Calculated properties

[PBE] Cu2Sb (P4/nmm, tetragonal), (100) face, thickness t = 6.1 Å: surface formation energy = 0.8 J m⁻²
[PBE] CdMgHg2STe3 (Pm, monoclinic): volume per atom = 33 Å³/atom
[r2SCAN+rVV10] CaScPt4 (F-43m, cubic): electronic density of states near the Fermi level (within about 0.4 eV) = 0.643 states/eV per atom
[PBE+D3] wurtzite AlN (P6_3mc, hexagonal), (11-20) face, thickness t = 9.4 Å: IP = 5.8 eV; vs measured: AlN (P63mc): ionisation energy = 9.5 eV (air-exposed epitaxial film, unchanged after sputter and anneal, synchrotron ARUPS)